DFT results

- HgMg3Te2Se2 (space group Cmm2): LAK E_mix (ref. HgMg₃Se₄ and HgMg₃Te₄, both P4̄3m) 15.64 meV per atom